Crystal, Space group, System, Theory, Remark, Result
C6H6TlIO2, "P-1, #2", fixed C6H6AlIO2 cell, DFT-LDA, -, hole effective mass (harmonic mean over directions) 2.628 m₀
Ti4CuAl5, P4/mmm, -, DFT-LDA, doubtful: it includes the strain energy of another functional's geometry, formation energy per atom -0.39 eV/atom
PtZrS4, "C2/m, #12", -, DFT-LDA, doubtful, hole effective mass (harmonic mean over directions) 1.008 m₀
Al2Pt2LaMg, "P-3m1, #164", -, r2SCAN meta-GGA, -, formation energy per atom -1.04 eV/atom
HfZn2SiO6, "R3, #146", -, r2SCAN meta-GGA, doubtful: two programs disagree under PBEsol, C33 300.1 GPa; ν (Hill average) 0.290; aggregate compressional wave velocity VP 7.247 km s⁻¹
AuLuSi, "P-6m2, #187", uniaxial [0001] strain of +0.75%, GGA-PBEsol, -, DOS within ~0.2 eV of EF 0.237 states/eV per atom; strain energy per atom 0.379 meV atom⁻¹; σ_uniaxial (tensile > 0) 0.862 GPa
HgCs2Se2, "C2/m, #12", "biaxial ε∥ = +1.2%, (001) plane", r2SCAN meta-GGA, -, hole effective mass (harmonic mean over directions) 1.278 m₀; strain energy per atom 0.894 meV atom⁻¹; direction-averaged in-plane stress σip (positive for tension) 0.289 GPa
LuOF, R-3m, -, TASK, -, calculated band gap Eg 6.90 eV
C8H8N18O8, "P-1, #2", "biaxial ε∥ = -1%, (001) plane", rVV10, -, hole effective mass (harmonic mean over directions) 4.991 m₀; strain energy per atom 0.264 meV atom⁻¹; direction-averaged in-plane stress σip (positive for tension) -0.407 GPa
RuCr4, "I4/m, #87", "biaxial ε∥ = -3%, (100) plane", PBEsol+DMFT, -, largest persistent d-electron local moment in the paramagnet 0.202 μ_B; largest equal-time local magnetic moment of any d shell 1.946 μ_B; quasiparticle mass enhancement factor m*/mb 1.260
TlUF6, R-3, -, HSE06 hybrid DFT, -, formation energy per atom -3.41 eV/atom
SrH2F4, "Fddd, #70", -, r2SCAN meta-GGA, -, volume per atom 12.3 A^3/atom